Computed values

optB88-vdW//r2SCAN+rVV10 run on bare Mo(110) surface, reaction Hf(NMe2)4 → C8H23HfN4* + H* (by C-H scission; Hf(NMe2)4 = tetrakis(dimethylamido)hafnium) at a full inhibitor layer of aniline (bound by aniline → C6H6N* + ½ H2; 2.6 per nm²), lateral cell area: 1.54 nm² (remark: not checked against measurements; a product has no bond to the surface, and might desorb) finished: reaction energy before product desorption, relative to the separated reactants = 0.11 eV
ωB97M-V//PBE0-D3(BJ) run on gas-phase reaction SnMe(NMe2)3 + HF → SnMeF(NMe2)2 + HNMe2 (remark: not checked against measurements) finished: ΔH_298K for the reaction = -71.2 kJ/mol, Gibbs free energy change of the reaction at 298 K and 1 bar = -84 kJ/mol, Gibbs free energy change of the reaction at 500 K and 1 bar = -93 kJ/mol, Gibbs free energy change of the reaction at 700 K and 1 bar = -101 kJ/mol
rev-vdW-DF2 run on reaction Ru(cymene)(tmm)* → Ru(cymene)* + tmm* on Ru(0001) precovered with 10.1 H per nm², 1.59 nm² cell, cymene: p-cymene, tmm: trimethylenemethane (remark: this method missed its lab check on clean surfaces' barriers; the search may have missed a lower arrangement of the layer; the path may rise further; any barrier to entering the layer is left out; only an estimate, as no saddle converged) finished: energy of the activated complex relative to the reactant in the gas phase = -1.17 eV
r2SCAN with HSE06 band edges run on B-Ta2O5 in C2/c, interstitial Ti, in the growth that favours it most, with chemical potentials relative to the elements of -1.77 eV for Ti (remark: a lower state may be missing; not checked against measurements) finished: charge-state +4 formation energy (E_F at the VB maximum) = -13.91 eV, charge-state +3 formation energy (E_F at the VB maximum) = -10.48 eV, charge-state +2 formation energy (E_F at the VB maximum) = -6.72 eV, charge-state +1 formation energy (E_F at the VB maximum) = -2.74 eV, charge-state 0 formation energy (E_F at the VB maximum) = 1.45 eV, formation energy with the Fermi level at midgap = -4.43 eV
DFT (r2SCAN) run on O at the Σ5 (210)[001] symmetric tilt grain boundary in fcc Cu, one solute atom per 0.86 nm² (remark: this method missed its lab check) finished: min E_seg vs. interstitial solute in bulk Cu (E_seg < 0: segregation favored) = -1.14 eV
r2SCAN+rVV10 with HSE06 band edges run on 3R-MoS2 in R3m, P on S's site, on the 3a site with 3 Mo neighbours at a mean 2.40 Å, in the growth that favours it most, with chemical potentials relative to the elements of -0.28 eV for P and -0.9 eV for S (remark: not checked against measurements) finished: charge-state -1 formation energy (E_F at the VB maximum) = 1.35 eV, formation energy with the Fermi level at midgap = 0.64 eV
DFT (r2SCAN) run on Co substituting for Cu at the Σ5 (310)[001] symmetric tilt grain boundary in θ-CuAl2, substituting for Cu on the boundary plane, one solute atom per 0.91 nm² (remark: not checked against measurements) finished: solute segregation energy, referenced to a substitutional site in bulk CuAl2 (negative values favour segregation) = -0.02 eV
rev-vdW-DF2 run on reaction 3 Ni2Si(s) + Si3H8(g) → 6 NiSi(s) + 4 H2(g) (remark: not checked against measurements) finished: ZPE-uncorrected reaction energy (electronic energies only) = -1.95 eV, reaction Gibbs energy at 200 °C with all gaseous species at partial pressures of 1 bar = -3.32 eV, reaction Gibbs energy at 300 °C with all gaseous species at partial pressures of 1 bar = -3.57 eV, reaction Gibbs energy at 400 °C with all gaseous species at partial pressures of 1 bar = -3.83 eV
PW6B95-D3(BJ)//ωB97X-D3(BJ) run on the gas-phase abstraction Ni(dmap)2 + OH → Ni(CH3N(CH3)CH2CH(CH2)O)(dmap) + H2O, dmap: 1-dimethylamino-2-propoxide (remark: the same calculation in ωB97M-V missed its lab check on activation energies) finished: ΔH‡ (298 K, doublet path, vs. separated reactants) = -27.2 kJ/mol
RPBE//rev-vdW-DF2 run on CHNH* dissociation to CH* + NH* on β-Mo2N(001) (Mo/N termination) (remark: not checked against measurements) finished: energy of reaction with all species adsorbed separately = -0.82 eV
DFT (r2SCAN) run on a-InGaZnO (In:Ga:Zn = 10:1:1), O atom (bonded to 4 In; 2.99 Å from the defect) at an O vacancy holding two H (charge 0; as two H on metals; the missing O was bonded to 3 In and 1 Zn; nearest metals In at 2.1 Å, In at 2.2 Å, Zn at 2.3 Å, In at 3.1 Å and In at 3.2 Å) (remark: such values missed their lab check; a learned potential made the glass) finished: ¹⁷O quadrupolar coupling constant C_Q = -2.75 MHz, EFG tensor asymmetry = 0.31
rev-vdW-DF2//r2SCAN+rVV10 run on amorphous SiO2 with 4.1 OH per nm², reaction O-H* + O-ZnMe* → (O)2Zn* + CH4 (later ligand exchange; following O-H* + ZnMe2 → O-ZnMe* + CH4; the grafted Zn is bonded to one O of the surface), 1.45 nm² cell (remark: not checked against measurements; may be largely strain; one patch of a glass that a learned potential made) finished: net reaction energy to the desorbed, separated products = 0.11 eV, reaction energy ΔE before by-product desorption, products adsorbed = 0.03 eV, desorption energy of the volatile product = 0.08 eV
DFT-PBEsol run on rutile GeO2 in P42/mnm finished: on-site force constant of O along the softest direction = 6.3 eV/Å², O self-force constant in the principal direction of intermediate stiffness = 20.3 eV/Å², on-site force constant of O along the stiffest direction = 27.6 eV/Å²
r2SCAN ΔSCF on HSE06 geometries run on amorphous HfO2 on amorphous SiO2 (model 2), Hf atom (bonded to 5 O at 1.91 to 2.38 Å; 1.3 Å into the amorphous HfO2 from the interface) in a stack (remark: atoms' shifts narrowly missed their lab check; one small model of the interface; the frozen core made Hf's shifts 21% too large in test molecules) finished: Hf 4f binding energy shift relative to the average inside the amorphous HfO2 = 0.17 eV
ωB97M-V/C-PCM//B3LYP-D4 run on breaking of the Si-O bond in a cluster model of SiO2, SiF3-OSiH3, on reaction with H2F3⁻ in the aqueous phase, 3 additional explicit water molecules, 1 M etchant, associative mechanism (remark: this method missed its lab check) finished: Gibbs free energy of the reactant complex relative to the separated reactants at 25 °C = 33.4 kJ/mol, ΔG of TS1 for Si-F bond formation at 25 °C with respect to the separate reactants = 34.3 kJ/mol, Gibbs energy change from the separated reactants to the first intermediate (adduct) at 25 °C = -11.7 kJ/mol, G(TS2) − G(separated reactants) at 25 °C (TS2: Si–F formation + 3 H transfers) = 12.0 kJ/mol, ΔG(separated reactants → adduct Int2) at 25 °C = -19.2 kJ/mol, relative Gibbs energy of intermediate 3 (adduct, 25 °C, separated reactants = 0) = -19.3 kJ/mol
r2SCAN on r2SCAN+rVV10 geometries run on amorphous AlN, reaction Al-N + H2O → Al-OH + H-N of one molecule with one Al-N bond, at one 1.86 Å bond picked for a low product, with the attacked Al bonded to 4 N, and the leaving N to 4 Al at angles of 94°, 101° and 139° to the bond (remark: the same calculation in r2SCAN+rVV10 missed its lab check on reaction energies; a learned potential made the glass; other bonds change too; the search is unsure in glasses with a metal; the molecule falls apart with no barrier; the attacked bond doesn't fully break) finished: ΔE_r with respect to the isolated gas molecule and the empty glass host (exothermic if < 0) = -2.12 eV
r2SCAN with half a core hole run on a-InGaZnO (In:Ga:Zn = 4:2:3), O atom (neighbours Ga at 1.90 Å (which has 4 O), Ga at 1.99 Å (4 O), In at 2.19 Å (5 O), In at 2.54 Å (5 O); 2.11 Å from the defect) at an O vacancy (charge +2; the missing O was bonded to 3 In; nearest metals In at 2.3 Å, In at 2.4 Å, In at 2.7 Å, Ga at 3.0 Å and Zn at 3.1 Å), broadening width 1 eV, energies corrected to reproduce the experimental peak in ZnO (remark: not checked against measurements; a learned potential made the glass; includes a lasting rearrangement of the glass) finished: cross section at the 1st of 3 maxima in the O K-edge NEXAFS spectrum = 0.79 Mb, oxygen K-edge photoabsorption cross section at peak 2 of 3 = 1.19 Mb, O K-edge absorption cross section at the 3rd of 3 peaks = 0.49 Mb
hybrid DFT (HSE06) run on diamond-cubic Ge, pair made of substitutional N and interstitial H, lowest-energy structure taken separately for each charge (remark: unreliable, as a carrier is only weakly bound; it may have changed its form) finished: change in defect formation energy at -2% biaxial strain in the (001) plane, most favorable orientation, charge state -1, Fermi level at the VBM = -415 meV
PBEsol + Boltzmann transport with a constant relaxation time run on SrCd2Ga2 in I4/mmm, geometry optimized at the r²SCAN level (remark: the same calculation in r2SCAN missed its lab check on Hall coefficients for a constant mean free path) finished: ordinary Hall coefficient for B ∥ a and ω_cτ ≪ 1 at 295 K (R_H < 0 for electrons) = 1.57 ×10⁻¹⁰ m³/C, ordinary weak-field Hall coefficient at 295 K with the field along the c axis (negative for electron-like carriers) = 0.327 ×10⁻¹⁰ m³/C, low-field ordinary Hall constant at 295 K, averaged over field directions (positive if hole-like) = 1.16 ×10⁻¹⁰ m³/C
DFT (r2SCAN) run on Al-doped 3C-SiC (F-43m) with 3.7% of the C sites substituted (1.8×10²¹ cm⁻³), neutral dopants arranged periodically, fixed undoped r2SCAN cell, without spin-orbit interaction (remark: not checked against measurements) finished: total spin moment per impurity = 0.95 Bohr magnetons, Al local moment = 0.14 Bohr magnetons, local magnetic moment on the neighbors of Al = 0.20 Bohr magnetons
CCSD(T)//ωB97X-D3(BJ) run on gas-phase dissociation As(iPr)Cl2 → AsCl2 + iPr (remark: not checked against measurements) finished: D_0 = 2.57 eV
ωB97M-V/SMD//B3LYP-D4 run on aqueous cleavage of the Si-H bond of Si(NH2)3-H (a cluster model of hydrogen-rich nitride or polysilazane) by OH⁻, 3 additional explicit water molecules, 1 M etchant, associative mechanism (remark: this method missed its lab check) finished: free energy of activation ΔG_act (25 °C, max. rise from reactants or any prior minimum) = 63.8 kJ/mol, log10 of the pseudo-first-order Eyring rate constant per bond in s⁻¹ at 25 °C and 1 mol/L etchant = 1.6, decimal logarithm of the second-order Eyring rate coefficient per bond in dm³ mol⁻¹ s⁻¹ at 25 °C and infinite dilution = 1.6
r2SCAN-D4/SMD//B3LYP-D4 run on aqueous oxidation of the Si-H bond of Si(SiH3)(PH2)(OH)-H (a cluster model of silicon with phosphorus) by H2O2, stepwise oxidation mechanism, 3 additional explicit waters, etchant concentration 1 mol/L (remark: this method missed its lab check) finished: Gibbs free energy of the reactant complex relative to the separated reactants at 25 °C = 16.9 kJ/mol, free energy of the adduct intermediate relative to the isolated reactants at 25 °C = 61.2 kJ/mol, relative Gibbs energy of TS2 at 25 °C (forming H-O, breaking Si-H and O-O, transferring H, separated reactants = 0) = 65.3 kJ/mol, ΔG of the product complex vs. separated reactants (25 °C) = -428.0 kJ/mol
DFT (r2SCAN) run on rhombohedral LaAlO3, N-on-O substitution, lowest-energy structure taken separately for each charge (remark: not checked against measurements) finished: ε(0/-) − E_v = 1.26 eV